Ag1 Fe2 Sb1 Te4 (No. 39), -1.2% (001) biaxial strain | DFT-PBEsol | electronic DOS in a window of about ±0.4 eV centered on the Fermi energy: 0.781 states/eV per atom | spin polarization around the Fermi energy: 2.94 % | maximum local spin moment: 2.668 μ_B | E(ε) − E(0): 0.956 meV per atom | average in-plane stress (σxx + σyy)/2 (tensile > 0): -0.466 GPa
Cl3 Cs1 Ta1 (No. 194) | DFT-PBEsol (remark: doubtful: a missing or small moment may come from starting with too little spin, or none) | electronic DOS in a window of about ±0.2 eV centered on the Fermi energy: 0.338 states/eV per atom
C14H4S12 (P-1), +2.4% biaxial strain in the (010) plane | r2SCAN+D3(BJ) | longest H bond length in the first coordination shell: 1.084 Å | ε⊥ (normal to the (010) plane): -1.248 %
Ba4SrCdN2Bi2 (Cmmm) | DFT-HSE06 | V/N: 30.8 A^3/atom
Co4 Ga3 Mg1 (No. 123) | DFT-HSE06 | V/N: 11.7 A^3/atom
C12H10Cl2CdN2O4 (No. 2) | HSE06+D3(BJ) | computed Eg (direct): 3.893 eV
C28H30O2S2 (No. 2), external pressure of 1 GPa | rVV10 (remark: without LO-TO splitting) | highest optical phonon frequency at Γ: 3124 cm⁻¹
Mn2Ge (P63/mmc), spins ferromagnetic | RPA@PBEsol (remark: doubtful: it includes the strain energy of another functional's geometry) | ΔEf: -0.05 eV per atom
Al5 Co1 Nb1 Ru5 (No. 119), external pressure of 9 GPa | HSE12s | V/N: 12.7 A^3/atom
Al3 Ge1 Mn1 Si1 Y3 (No. 174), spin polarization neglected | WC (remark: doubtful: it includes the strain energy of another functional's geometry) | energy relative to the FM-initialized state: 204.5 meV per Mn atom
Bi2 Mg1 O4 (No. 12), external pressure of 3 GPa | DFT-PBEsol | electron band mass: 0.73 m0
In5GaP4Sb2 (Pmm2) | DFT-r2SCAN | V/N: 27.6 A^3/atom